First-principles data

crystal & symmetry & functional & result \\
\hline
Ag4Zn2InGa & Cmmm & r2SCAN & mean distance from Ga to its 12 nearest neighbours 2.877 Å \\
V$_{3}$Zn$_{6}$AlGa$_{2}$ & C2/m, No. 12 & r2SCAN & mean distance from Ga to its 12 nearest neighbours 2.688 Å; mean distance from Al to its 12 nearest neighbours 2.684 Å \\
Pd$_{4}$Ag$_{4}$AlGa & Cmmm, No. 65 & PBEsol & mean distance from Ga to its 12 nearest neighbours 2.674 Å \\
Ta$_{2}$Ga$_{5}$Co & C222, No. 21 & r2SCAN & mean distance from Ga to its 12 nearest neighbours 2.791 Å \\